compound  symmetry  system  method  remark  result
polar Pca2₁ Hf0.25Zr0.75O2 containing Ba on 3.12% of cation sites together with compensating O-site vacancies on 1.56% of O sites  -  σ = 0, Zr24Hf7BaO63 SQS (one configuration), monodomain, direction 1 = longest axis, direction 3 = +P defined from the fluorite structure  PBEsol  not checked against measurements  piezoelectric constant e33 -1.49 C/m²; piezoelectric constant e31 -1.53 C/m²; piezoelectric constant e32 -1.84 C/m²; piezoelectric constant e15 -0.26 C/m²; piezoelectric constant e24 0.66 C/m²
BeCu  Pm-3m, #221  sheared along [1-11] on (110), cell otherwise free to relax  RPBE  not checked against measurements  engineering shear strain at the peak stress 26.2 %
reaction MoCp(CO)2(NO)* + O* → Mo(cyclo[CCHCHCHCH])(CO)2(NO)* + OH* on Mo(110) precovered with 11.4 O per nm²  -  cell cross-section 1.75 nm^2  harmonic transition-state theory on r²SCAN+rVV10//rev-vdW-DF2  the same calculation in rev-vdW-DF2 missed its lab check on clean surfaces' barriers; the layer rearranges into a higher form than its reference, and a lower one may exist; the layer rearranges into a lower form than its reference; the layer has a lower arrangement that the search missed; may be too fast, as any rise to the separated fragments isn't counted  log10 of the forward rate constant in s⁻¹ (200 °C, per site at unit coverages) -10.8; log10 of the forward rate constant in s⁻¹ (300 °C, per site at unit coverages) -6.7; log10 of the forward rate constant in s⁻¹ (400 °C, per site at unit coverages) -3.7
AlN  -  C incorporated on the N sublattice paired with Ti incorporated on the Al sublattice, charge +1, spin 1/2, about C3v symmetry, nucleus: Al with 4 N at 1.89 to 1.90 Å, 4.32 Å from the atom with the most spin, mean of 6 alike  r²SCAN on HSE06 geometries  the sign means little, as η is near 1  quadrupole coupling eQVzz/h of ²⁷Al 1.21 MHz
CuAu-I ordered In0.5Ga0.5As  -  Cd incorporated on the Ga sublattice, In and Ga in alternate (001) planes (the real alloy is mostly random), charge -1, atom: In with 4 As at 2.59 to 2.64 Å, 4.2 Å from the defect  r2SCAN  -  Bader charge of In (ground state) 0.70 e; change in the Bader charge of In (from the perfect crystal) -0.01 e
atomic F (one atom) on free-standing graphene with a single-ring hexavacancy lined by 6 O atoms in place of its rim carbons  -  at the landing position  r²SCAN+rVV10  -  distance from the sheet's mid-plane 1.71 Å; Bader charge of F -0.61 e; magnetic moment in the PAW sphere of F 0.04 μB; shortest distance from the guest F to the sheet's C 1.45 Å; largest displacement of an atom of the sheet 0.39 Å; net spin moment 1 μB
monoclinic ZrO2  P21/c  Cl on O's site next to interstitial F, charge -1, spin 1/2, on the O site with 3 Zr at a mean 2.09 Å, about C1 symmetry, nucleus: Cl with 4 Zr at 2.48 to 2.85 Å, 5 O at 2.54 to 2.82 Å and 1 F at 2.55 Å, part of the defect, 2.48 Å from the atom with the most spin  HSE06  the sign means little, as η is near 1  quadrupole coupling eQVzz/h of ³⁵Cl -11.6 MHz; field-gradient asymmetry η 1
amorphous In-Ga-Zn-O (In:Ga:Zn = 3:1:2)  -  nearest metal to an H on metal at an O vacancy holding one H (charge -1; with two electrons trapped on metals)  HSE06 on r²SCAN geometries  such values missed their lab check; a learned potential made the glass; most sites may ionize in a larger cell; most sites are probably less stable than at charge +1  size of the quadrupole coupling C_Q of ⁷¹Ga (highest of 4 sites where that is Ga) 27.8 MHz; scatter (1σ) of the size of the quadrupole coupling C_Q of ⁷¹Ga (over 4 sites where that is Ga) 2.8 MHz